According to r2SCAN ΔSCF on r2SCAN+rVV10 geometries, a C atom (in C4H10Ga; bonded to 3 H and C; one of 2 alike) of reacted GaEt3 (split into C4H10Ga (on O) and C2H5 (on Mo)) on Mo(110) surface with a 1/2 ML (2×1) oxygen overlayer in threefold sites (coverage 0.89 per nm²) (remark: not checked against measurements; other products may be lower) has an initial-state part of the C 1s shift (relative to C bonded to 3 H and C in gaseous GaEt3, after adding the adsorbate-free surface's work function) of 1.15 eV.